Calculated properties

GW (G₀W₀@r²SCAN) gives calcium metaniobate [C2/m, monoclinic] a calculated band gap E$_g$ of 5.70 eV.